Simulation summary

Crystal & Symmetry & System & Theory & Electrical resistivity in the T → 0 limit [micro-ohm cm] & Specific residual resistivity of the defects ρ$_0$/c [μΩ cm per % of sites] \\
\hline
Al & Fm-3m & randomly placed Re atoms on Al sites, 2.9 per 100 lattice sites, atoms at rest, averaged over directions & r2SCAN + Kubo-Greenwood on PBEsol geometries & 20.3 & 7.0 \\